First-principles data

Calculations on the reaction (O)2GaMe* + H2O → (O)2Ga(OH)* + CH4 (co-reactant's ligand exchange; following O-H* + GaMe3 → O-GaMe2* + CH4 and then O-H* + O-GaMe2* → (O)2GaMe* + CH4; the grafted Ga is bonded to two O of the surface) on amorphous SiO2 with a surface OH density of 4.1 nm⁻² (1.45 nm² cell) with r²SCAN+rVV10 (remark: one patch of a glass that a learned potential made) yield a ΔZPE (adsorbed reactants → transition state) of -0.16 eV, a zero-point energy correction to the transition-state energy relative to the separated reactants of -0.04 eV, a ΔZPE of adsorption prior to reaction of 0.12 eV and a vibrational zero-point energy of the separated products relative to the separated reactants of 0.03 eV.